MnLiN (space group P4/nmm, tetragonal) by r2SCAN => calculated density 4.13 g/cm^3, E_hull (compound itself excluded from the hull) 53 meV/atom, cohesion energy 3.74 eV atom⁻¹
LiCr2Re2F15 (space group C2/c), (101) surface by r2SCAN+U => ionization potential 6.76 eV
V4Zn2O9 (space group P-1, triclinic) by r2SCAN+U => calculated energy band gap 0.16 eV
rock-salt scandium monoarsenide (space group Fm-3m, cubic) by r2SCAN+rVV10 => E_f -1.61 eV atom⁻¹ [measured: formation enthalpy = -272.7 kJ/mol (NaCl type, 298 K)]
AgSn2Bi3 (space group P3m1) by PET-MAD, harmonic, on a structure that the potential relaxed and DFT didn't => MLIP-predicted lowest ω_opt(Γ) (< 0 if imaginary) 3 cm⁻¹, highest Γ-point phonon frequency without LO-TO splitting (machine-learning potential) 185 cm⁻¹, minimum phonon frequency over cell-doubling q-points with a machine-learned interatomic potential (negative values denote imaginary frequencies) -14 cm⁻¹, wavenumber of the largest imaginary mode from a machine-learned force field (written as negative, 0 if absent) -14 cm⁻¹, highest phonon frequency from a machine-learned interatomic potential 188 cm⁻¹
Sn3Mn5Zr2 (space group Cm, monoclinic) by r2SCAN (remark: the magnetic order is undecided) => largest site-resolved magnetic moment 3.74 Bohr magnetons, magnetic polarization J 0.00 T, spin polarization ratio at the Fermi energy (absolute value) 0.00 %, energetic preference for ferromagnetism over the lowest-lying alternative ordering -64 meV per magnetic atom
diiron trioxide (Fe2O3) (space group Cmc21, orthorhombic) by HSE06 => magnetic moment per atom 0.00 μB/atom [measured: Fe2O3 (maghemite (γ)): saturation moment per atom = 0.486 μB (0 K)]
LaTi4Sb12 (space group Im-3) by r2SCAN => B0 63 GPa